tetragonal Cu1 V7 (I4/mmm) by DFT (r2SCAN) => cell parameter a 4.181 Å, lattice parameter c 11.98 Å, density ρ 6.663 g/cc, mean NN distance 2.536 Å
orthorhombic Mg1 Mn3 Ni3 Sc5 (Imm2) by DFT-PBEsol => cell parameter a 4.511 Å, length of lattice vector b 13.52 Å, lattice parameter c 6.145 Å, density ρ 5.230 g/cc, mean NN distance 2.683 Å
orthorhombic Ca1 Cr1 F5 (Immm) by DFT (r2SCAN) => cell parameter a 3.829 Å, length of lattice vector b 6.509 Å, lattice parameter c 8.157 Å, density ρ 3.055 g/cc, mean NN distance 1.943 Å
orthorhombic Co5 Fe5 Ni1 Pt1 (Imm2), under biaxial strain of -0.5% in the (001) plane by DFT-PBEsol => cell parameter a 3.890 Å, length of lattice vector b 3.893 Å, lattice parameter c 17.90 Å, density ρ 10.14 g/cc, mean NN distance 2.414 Å, shortest Pt–X distance (X in the first shell) 2.549 Å
CsCl-type PdAl, +1% strain applied along the [111] axis by DFT (r2SCAN) => cell parameter a 3.056 Å, density ρ 7.759 g/cc, mean NN distance 2.640 Å, shortest Al–X distance (X in the first shell) 2.640 Å, maximum first-shell bond length around aluminum 2.669 Å, ⟨ε⊥⟩ -0.264 %; vs lab value: unstrained PdAl (B2, Pm-3m): a = 3.03 Å (phase stable above 700 C); unstrained PdAl (cubic, Pm-3m): density = 7.812 g/cm³ (phase stable above 1128 K, X-ray)
tetragonal Ag2 Cu2 S4 Ti1 (I4̄2m) by DFT-PBEsol => cell parameter a 5.455 Å, lattice parameter c 11.49 Å, density ρ 5.041 g/cc, mean NN distance 2.338 Å
tetragonal Cr1 Ni3 Pt4 (I4/mmm), -3.6% strain applied along the [001] axis by DFT-PBEsol => cell parameter a 3.837 Å, lattice parameter c 13.95 Å, density ρ 16.31 g/cc, mean NN distance 2.583 Å, shortest Ni–X distance (X in the first shell) 2.579 Å, maximum first-shell bond length around nickel 2.713 Å
orthorhombic Co2 Mn3 Ni7 (Pmmm), -0.75% strain applied along the [100] axis by DFT-PBEsol => cell parameter a 3.440 Å, length of lattice vector b 3.514 Å, lattice parameter c 10.54 Å, density ρ 9.037 g/cc, mean NN distance 2.453 Å, shortest Co–X distance (X in the first shell) 2.444 Å